Calculated properties

formula	symmetry	theory	bulk modulus [GPa]
tetragonal Ag5Pt2	I4/mmm	MACE-MPA-0 (machine-learned potential)	109
orthorhombic Co7Pt3	Amm2	EAM (force field)	199
Cr2TaWN4	P3	PET-OMat-S (machine-learned potential)	184
tetragonal CdCs2O4Ti	I-4	PBEsol	47